compound, space group, functional, remark, enthalpy of mixing ΔH_mix from the P-62m end members LaCO3F and YCO3F [meV atom⁻¹]
LaY2C3O9F3, Amm2, HSE06, doubtful: it includes the strain energy of another functional's geometry, 8.301